rev-vdW-DF2 run on Pt6Mg2B in Fm-3m, neutral V_B center, relative to the pure elements, supercell of 36 atoms (remark: doubtful: it includes the strain energy of another functional's geometry) finished: E_f = 1.4 eV